Calculations on K2AgAuF6 (I4/mmm) with r²SCAN shifted to the HSE06 gap yield a RI (long-wavelength limit) of 2.67, a high-frequency relative permittivity of 7.14, a static electronic birefringence of 1.303, a birefringence value (Δn) at λ = 589 nm of 0.978, an optical absorption edge at 1 μm⁻¹ (direct transitions only) of 1.10 eV and a calculated absorption onset energy minus bandgap of 0.14 eV.
With r²SCAN+rVV10 shifted to the HSE06 gap, we obtain for CsKGeBr4 (I4mm) a RI (long-wavelength limit) of 2.18, a high-frequency relative permittivity of 4.73, a n at 589 nm of 2.30, a static electronic birefringence of 0.348, a birefringence value (Δn) at λ = 589 nm of 0.432 and an optical absorption edge at 1 μm⁻¹ (direct transitions only) of 1.67 eV.